First-principles data

bare non-crystalline Al2O3, one impact of a neutral 25 eV Ar atom, incident at 90° to the surface plane, undeflected path 0.79 Å from O and 0.88 Å from Al, respectively 0.6 and 1.2 Å beneath the highest host atom, depth positive below that atom, target temperature 0 K by r2SCAN molecular dynamics (remark: one trajectory, not a mean; a learned potential made the glass) -> kinetic energy (KE) of the bombarding particle after 1.2 fs 25.02 eV, kinetic energy (KE) of the bombarding particle after 7.1 fs 24.86 eV, kinetic energy (KE) of the bombarding particle after 13.1 fs 23.38 eV, kinetic energy (KE) of the bombarding particle after 19.5 fs 16.38 eV, kinetic energy (KE) of the bombarding particle after 27.5 fs 4.54 eV, kinetic energy (KE) of the bombarding particle after 31 fs 1.76 eV
1L-MoS2, one impact of a neutral 50 eV Ar atom, incident axis tilted 55° from the surface normal, two top-layer S atoms 1.18 and 1.53 Å off axis, slab T = 0 K, depth from the top host atom (+ below, − above) by r2SCAN molecular dynamics (remark: one trajectory, not a mean) -> kinetic energy (KE) of the bombarding particle after 0.8 fs 50.02 eV, kinetic energy (KE) of the bombarding particle after 5 fs 50.00 eV, kinetic energy (KE) of the bombarding particle after 9.2 fs 49.93 eV, kinetic energy (KE) of the bombarding particle after 13.4 fs 49.72 eV, kinetic energy (KE) of the bombarding particle after 17.6 fs 48.66 eV, kinetic energy (KE) of the bombarding particle after 21.9 fs 44.46 eV
Si0.5Ge0.5(100)-p(2×2) (clean, buckled dimers), one impact of a neutral 15 eV Ar atom, normal impact, 0.1 Å off the highest Si site, straight-line path 0.10 Å from an Si 0.9 Å beneath the top and 1.97 Å from an Ge 3.1 Å beneath the top, slab temperature 0 K, depth zero at the host's top atom, positive beneath and negative above it by r2SCAN molecular dynamics (remark: one trajectory, not a mean) -> kinetic energy (KE) of the bombarding particle after 1.3 fs 15.02 eV, kinetic energy (KE) of the bombarding particle after 8.9 fs 14.94 eV, kinetic energy (KE) of the bombarding particle after 16.6 fs 14.43 eV, kinetic energy (KE) of the bombarding particle after 24.6 fs 12.39 eV, kinetic energy (KE) of the bombarding particle after 34.1 fs 3.90 eV, kinetic energy (KE) of the bombarding particle after 36.2 fs 2.39 eV
fluorine-terminated silicon (100) in the 2×1 reconstruction (one F at each end of every dimer), one impact of a neutral 25 eV Kr atom, θ_i = 0°, b = 1.31 Å from Si at −2.5 Å and 0.63 Å from Si at −3.9 Å relative to the top, T_slab = 0 K, depth positive below the host's top atom and negative above by r2SCAN molecular dynamics (remark: one trajectory, not a mean) -> kinetic energy (KE) of the bombarding particle after 636.2 fs 0.16 eV
bare MgO(100) surface, one impact of a neutral 5 eV H atom, incident along the normal, aimed at a point 0.1 Å from the highest Mg atom, on a line that passes 0.10 Å from Mg at the top and 0.09 Å from O 2.1 Å below the top, slab at 0 K, depths below the host's highest atom, negative above it by r2SCAN molecular dynamics (remark: one trajectory, not a mean) -> kinetic energy (KE) of the bombarding particle after 0.3 fs 5.04 eV, kinetic energy (KE) of the bombarding particle after 2.3 fs 5.10 eV, kinetic energy (KE) of the bombarding particle after 4.3 fs 5.12 eV, kinetic energy (KE) of the bombarding particle after 6.4 fs 4.13 eV, kinetic energy (KE) of the bombarding particle after 8.7 fs 0.09 eV, kinetic energy (KE) of the bombarding particle after 10.3 fs 2.81 eV
clean W(110) surface, one impact of a neutral 35 eV Ar atom, incident perpendicular to a 0 K slab, targeted 0.1 Å from the middle of the widest opening between the top atoms, undeflected path passing 1.57 Å from one top W atom and 1.73 Å from another, depths positive below and negative above the uppermost host atom by r2SCAN molecular dynamics (remark: one trajectory, not a mean) -> kinetic energy (KE) of the bombarding particle after 1 fs 35.02 eV, kinetic energy (KE) of the bombarding particle after 6 fs 34.93 eV, kinetic energy (KE) of the bombarding particle after 11 fs 34.49 eV, kinetic energy (KE) of the bombarding particle after 16.1 fs 33.09 eV, kinetic energy (KE) of the bombarding particle after 21.3 fs 29.24 eV, kinetic energy (KE) of the bombarding particle after 27.2 fs 18.23 eV
chlorinated monoclinic HfO2(-111) with 2.3 terminal and 6.9 bridging Cl per nm², one impact of a neutral 25 eV Ar atom, 0° incidence, aimed 0.1 Å from the midpoint of the widest opening between the uppermost atoms, line of flight 0.14 Å from an O atom lying 0.6 Å beneath the top and 1.89 Å from a Hf atom lying 0.1 Å beneath the top, T_slab = 0 K, depths below the topmost host atom (negative above) by r2SCAN molecular dynamics (remark: the total energy wasn't well conserved; one trajectory, not a mean) -> kinetic energy (KE) of the bombarding particle after 39.9 fs 9.56 eV, kinetic energy (KE) of the bombarding particle after 41.8 fs 7.17 eV, kinetic energy (KE) of the bombarding particle after 86.1 fs 0.71 eV, kinetic energy (KE) of the bombarding particle after 158.7 fs 1.86 eV, kinetic energy (KE) of the bombarding particle after 221.7 fs 2.24 eV, kinetic energy (KE) of the bombarding particle after 263.7 fs 2.26 eV
bare TiN(100) surface, one impact of a neutral 50 eV Ar atom, incident perpendicular to a 0 K slab, targeted 0.1 Å from the middle of the widest opening between the top atoms, undeflected path passing 1.40 Å from one top N atom and 1.58 Å from another, depths positive below and negative above the uppermost host atom by r2SCAN molecular dynamics (remark: one trajectory, not a mean) -> kinetic energy (KE) of the bombarding particle after 0.8 fs 50.03 eV, kinetic energy (KE) of the bombarding particle after 5 fs 49.99 eV, kinetic energy (KE) of the bombarding particle after 9.2 fs 49.72 eV, kinetic energy (KE) of the bombarding particle after 13.4 fs 47.89 eV, kinetic energy (KE) of the bombarding particle after 17.8 fs 40.61 eV, kinetic energy (KE) of the bombarding particle after 22.8 fs 25.15 eV